Computed values

a-Al$_{2}$O$_{3}$ slab with 7.2 surface OH per nm², reaction O-H* + MoCl5 → O-MoCl4* + HCl at a full inhibitor layer of butyl(dimethylamino)dimethylsilane (bound by SiMe2(nBu)(NMe2) + H* → SiC6H15* + C2H7N; 2.7 per nm²), less one molecule per cell,, 1.11 nm² cell, gas at 10 Pa by transition-state theory on rev-vdW-DF2//r²SCAN+rVV10 (remark: not checked against measurements; an unconfirmed saddle; one patch of a glass that a learned potential made; the reference layer relaxed to a lower form; the separated products may be too high; the slab has a lower form; with estimated vibrations) -> log10 of the net rate per site in s⁻¹, ignoring competing reactions (250 °C) -2.6, log10 of the net rate per site in s⁻¹, ignoring competing reactions (400 °C) -2.4, log10 of the net rate per site in s⁻¹, ignoring competing reactions (550 °C) -2.2
amorphous SiO$_{2}$ with a methylated surface, used as a model of SiOCH, having 2.8 Si-CH$_{3}$ and 1.4 OH per square nanometer, reaction [C5H9O2]* + Ru(EtCp)2 → EtCp* + [C5H9O2]Ru(EtCp) (Ru(EtCp)2 = bis(ethylcyclopentadienyl)ruthenium) at a full inhibitor layer of pivalic acid (bound by tBuCOOH + OH* → C5H9O2* + H2O; 0.7 per nm²), 1.45 nm² cell, gas at 10 Pa by transition-state theory on optB88-vdW//r²SCAN+rVV10 (remark: not checked against measurements; a higher saddle may lie on the way; from a constrained structure, not a true saddle; one patch of a glass that a learned potential made; the slab may have a lower form; with estimated vibrations) -> log10 of the net rate per site in s⁻¹, ignoring competing reactions (150 °C) -39.2, log10 of the net rate per site in s⁻¹, ignoring competing reactions (250 °C) -31.9, log10 of the net rate per site in s⁻¹, ignoring competing reactions (350 °C) -27.0
clean Ru(0001), reaction [C6H17N2Si]* + RuCpEt(CO)2 → [C6H17N2Si]Ru(C5H5)Et(CO)* + CO (RuCpEt(CO)2 = dicarbonyl(cyclopentadienyl)(ethyl)ruthenium) at a full inhibitor layer of bis(dimethylamino)dimethylsilane (bound by SiMe2(NMe2)2 → SiC6H17N2* + ½ H2; 1.9 per nm²), 1.57 nm² cell, gas at 10 Pa by transition-state theory on optB88-vdW//r²SCAN+rVV10 (remark: not checked against measurements; an unconfirmed saddle; with estimated vibrations) -> log10 of the net rate per site in s⁻¹, ignoring competing reactions (150 °C) -21.3, log10 of the net rate per site in s⁻¹, ignoring competing reactions (250 °C) -17.8, log10 of the net rate per site in s⁻¹, ignoring competing reactions (350 °C) -15.4
amorphous Si$_{3}$N$_{4}$ with 4.3×10¹⁴ cm⁻² NH$_{2}$ and 4.3×10¹⁴ cm⁻² NH, reaction [C2F3O2]* + Hf(NMe2)4 → NMe2* + [C2F3O2]Hf(NMe2)3 (Hf(NMe2)4 = tetrakis(dimethylamido)hafnium) at a full inhibitor layer of CF3COOH (bound by CF3COOH + NH2* → C2O2F3* + NH3; 3.4 per nm²), 1.16 nm² cell, gas at 10 Pa by transition-state theory on optB88-vdW//r²SCAN+rVV10 (remark: not checked against measurements; an unconfirmed saddle; its edge-sharing tetrahedra may be unusually reactive; one patch of a glass that a learned potential made; the slab has a lower form; with estimated vibrations) -> log10 of the net rate per site in s⁻¹, ignoring competing reactions (150 °C) -26.2, log10 of the net rate per site in s⁻¹, ignoring competing reactions (250 °C) -22.3, log10 of the net rate per site in s⁻¹, ignoring competing reactions (350 °C) -19.7
a-Ta$_{2}$O$_{5}$ slab with 4.7 surface OH per nm², reaction O-H* + MoO2Cl2 → O-MoO2Cl* + HCl at a full inhibitor layer of bis(dimethylamino)dimethylsilane (bound by SiMe2(NMe2)2 + H* → SiC4H12N* + C2H7N; 3.1 per nm²), less one molecule per cell,, 1.27 nm² cell, gas at 10 Pa by transition-state theory on rev-vdW-DF2//r²SCAN+rVV10 (remark: not checked against measurements; one patch of a glass that a learned potential made; the slab has a lower form; with estimated vibrations) -> log10 of the net rate per site in s⁻¹, ignoring competing reactions (250 °C) -1.0, log10 of the net rate per site in s⁻¹, ignoring competing reactions (400 °C) -1.0, log10 of the net rate per site in s⁻¹, ignoring competing reactions (550 °C) -0.9
bare Pt(111), reaction [C4H9S]* + Hf(NMe2)4 → NMe2* + [C4H9S]Hf(NMe2)3 (Hf(NMe2)4 = tetrakis(dimethylamido)hafnium) at a full inhibitor layer of butanethiol (bound by BuSH → C4H9S* + ½ H2; 5.4 per nm²), 1.67 nm² cell, gas at 10 Pa by transition-state theory on r²SCAN+rVV10 (remark: not checked against measurements; a surface atom is drawn up, over an unknown barrier; an inhibitor lifts off the surface, over an unknown barrier; from a constrained structure, not a true saddle; the final products' energy is unknown; with estimated vibrations) -> log10 of the net rate per site in s⁻¹, ignoring competing reactions (150 °C) -39.3, log10 of the net rate per site in s⁻¹, ignoring competing reactions (250 °C) -33.0, log10 of the net rate per site in s⁻¹, ignoring competing reactions (350 °C) -28.6
a-HfO$_{2}$ slab with 6.7 surface OH per nm², reaction O-H* + HfCp(NMe2)3 → O-Hf(C5H5)(NMe2)2* + HNMe2 (HfCp(NMe2)3 = (cyclopentadienyl)tris(dimethylamido)hafnium) at a full inhibitor layer of methanesulfonic acid (bound by MeSO3H + OH* → CH3SO3* + H2O; 4.2 per nm²), 1.19 nm² cell, gas at 10 Pa by transition-state theory on optB88-vdW//r²SCAN+rVV10 (remark: not checked against measurements; a higher saddle may lie on the way; a product has no bond to the surface, and might desorb; a surface atom is drawn up, over an unknown barrier; an unconfirmed saddle; one patch of a glass that a learned potential made; with estimated vibrations) -> log10 of the net rate per site in s⁻¹, ignoring competing reactions (150 °C) -29.4, log10 of the net rate per site in s⁻¹, ignoring competing reactions (250 °C) -25.2, log10 of the net rate per site in s⁻¹, ignoring competing reactions (350 °C) -22.3
a-InGaZnO$_{4}$ slab with 6.9 surface OH per nm², reaction O-H* + Hf(NMe2)4 → O-Hf(NMe2)3* + HNMe2 (Hf(NMe2)4 = tetrakis(dimethylamido)hafnium), 1.16 nm² cell, gas at 10 Pa by transition-state theory on rev-vdW-DF2//r²SCAN+rVV10 (remark: this method missed its lab check on sticking probabilities; a lower path may exist; a lower, reacted state exists; one patch of a glass that a learned potential made; the slab has a lower form) -> log10 of the net rate per site in s⁻¹, ignoring competing reactions (150 °C) 4.1, log10 of the net rate per site in s⁻¹, ignoring competing reactions (250 °C) 4.1, log10 of the net rate per site in s⁻¹, ignoring competing reactions (350 °C) 4.0, log10 of the net rate per site in s⁻¹, ignoring competing reactions (450 °C) 4.0
bare Cu(111), reaction HfCp(NMe2)3 → Hf(C5H5)(NMe2)2* + NMe2* (HfCp(NMe2)3 = (cyclopentadienyl)tris(dimethylamido)hafnium) at a full inhibitor layer of 1,2,4-triazole (bound by triazole → C2H2N3* + ½ H2; 5.4 per nm²), 1.48 nm² cell, gas at 10 Pa by transition-state theory on rev-vdW-DF2//r²SCAN+rVV10 (remark: not checked against measurements; a lower path may exist; an unconfirmed saddle; the inhibitors move aside, over an unknown barrier; with estimated vibrations) -> log10 of the net rate per site in s⁻¹, ignoring competing reactions (150 °C) -21.4, log10 of the net rate per site in s⁻¹, ignoring competing reactions (250 °C) -18.3, log10 of the net rate per site in s⁻¹, ignoring competing reactions (350 °C) -16.2
clean W(110), reaction HfCp2Cl2 → C10H9Cl2Hf* + H* (by C-H scission; HfCp2Cl2 = dichlorobis(cyclopentadienyl)hafnium) at a full inhibitor layer of aniline (bound by aniline → C6H6N* + ½ H2; 2.0 per nm²), 1.48 nm² cell, gas at 10 Pa by transition-state theory on r²SCAN+rVV10 (remark: not checked against measurements; assumes that the H is carried off; with estimated vibrations) -> log10 of the net rate per site in s⁻¹, ignoring competing reactions (150 °C) 4.1, log10 of the net rate per site in s⁻¹, ignoring competing reactions (250 °C) 3.8, log10 of the net rate per site in s⁻¹, ignoring competing reactions (350 °C) 3.1
(0001) facet of hexagonal La$_{2}$O$_{3}$ bearing 10.0 hydroxyl (OH) groups per square nanometer, reaction OH* + BuSH → SBu* + H2O (BuSH = butanethiol), 1.20 nm² cell, gas at 10 Pa by transition-state theory on r²SCAN+rVV10 (remark: this method missed its lab check on sticking probabilities; an upper limit; includes a rearrangement of the surface; no saddle was found; the slab has a lower form; the surface has many forms, and lower ones may exist) -> log10 of the net rate per site in s⁻¹, ignoring competing reactions (150 °C) 4.4, log10 of the net rate per site in s⁻¹, ignoring competing reactions (250 °C) 4.3, log10 of the net rate per site in s⁻¹, ignoring competing reactions (350 °C) 4.1, log10 of the net rate per site in s⁻¹, ignoring competing reactions (450 °C) 4.0
a-TiO$_{2}$ slab with 4.1 surface OH per nm², reaction O-[C5H13O2Si]* + Hf(NMe2)4 → O-Hf(NMe2)3* + [C5H13O2Si]NMe2 (Hf(NMe2)4 = tetrakis(dimethylamido)hafnium) at a full inhibitor layer of trimethoxy(propyl)silane (bound by Si(nPr)(OMe)3 + H* → SiC5H13O2* + CH4O; 2.0 per nm²), 1.46 nm² cell, gas at 10 Pa by transition-state theory on optB88-vdW//r²SCAN+rVV10 (remark: not checked against measurements; from a constrained structure, not a true saddle; one patch of a glass that a learned potential made; the separated products may be too high; with estimated vibrations) -> log10 of the net rate per site in s⁻¹, ignoring competing reactions (150 °C) -3.8, log10 of the net rate per site in s⁻¹, ignoring competing reactions (250 °C) -4.2, log10 of the net rate per site in s⁻¹, ignoring competing reactions (350 °C) -4.5
bare (100) face of TiN, reaction Ru(dmbd)(CO)3 → Ru(CO)3* + dmbd* (Ru(dmbd)(CO)3 = tricarbonyl(2,3-dimethylbutadiene)ruthenium), 1.16 nm² cell, gas at 10 Pa by transition-state theory on r²SCAN+rVV10 (remark: this method missed its lab check on sticking probabilities; crowded by its periodic images; from a constrained structure, not a true saddle; with estimated vibrations) -> log10 of the net rate per site in s⁻¹, ignoring competing reactions (150 °C) 4.0, log10 of the net rate per site in s⁻¹, ignoring competing reactions (250 °C) 4.1, log10 of the net rate per site in s⁻¹, ignoring competing reactions (350 °C) 4.1, log10 of the net rate per site in s⁻¹, ignoring competing reactions (450 °C) 3.5
Mo(110), with half a layer of O in threefold hollows (2×1), reaction Mo(CO)6 → Mo(CO)5* + CO*, 1.12 nm² cell, gas at 10 Pa by transition-state theory on optB88-vdW//r²SCAN+rVV10 (remark: r2SCAN+rVV10 missed its lab check on sticking probabilities; no saddle was found; the product can fall back, so it assumes a further step that takes 1 s) -> log10 of the net rate per site in s⁻¹, ignoring competing reactions (150 °C) -6.9, log10 of the net rate per site in s⁻¹, ignoring competing reactions (250 °C) -8.5, log10 of the net rate per site in s⁻¹, ignoring competing reactions (350 °C) -9.6, log10 of the net rate per site in s⁻¹, ignoring competing reactions (450 °C) -10.4
Mo native oxide, modeled as a-MoO$_{3}$ with 4.1 OH/nm², reaction O-H* + HfCl4 → O-HfCl3* + HCl, 1.46 nm² cell, gas at 10 Pa by transition-state theory on optB88-vdW//r²SCAN+rVV10 (remark: r2SCAN+rVV10 missed its lab check on sticking probabilities; one patch of a glass that a learned potential made) -> log10 of the net rate per site in s⁻¹, ignoring competing reactions (150 °C) 4.1, log10 of the net rate per site in s⁻¹, ignoring competing reactions (250 °C) 4.1, log10 of the net rate per site in s⁻¹, ignoring competing reactions (350 °C) 3.9, log10 of the net rate per site in s⁻¹, ignoring competing reactions (450 °C) 3.7
hydroxylated monoclinic ZrO2(-111), with 4.5 bridging OH per nm², reaction O-H* + Ru(tmm)(CO)3 → O-Ru(CO)3(tmm·H)* (Ru(tmm)(CO)3 = tricarbonyl(trimethylenemethane)ruthenium) at a full inhibitor layer of aniline (bound by aniline + OH* → C6H6N* + H2O; 2.3 per nm²), 1.33 nm² cell, gas at 10 Pa by transition-state theory on ωB97M-V//r²SCAN+rVV10 (remark: not checked against measurements; from a constrained structure, not a true saddle; the product can fall back, so it assumes a further step that takes 1 s; the true top may be higher; with estimated vibrations) -> log10 of the net rate per site in s⁻¹, ignoring competing reactions (150 °C) -15.0, log10 of the net rate per site in s⁻¹, ignoring competing reactions (250 °C) -14.7, log10 of the net rate per site in s⁻¹, ignoring competing reactions (350 °C) -14.5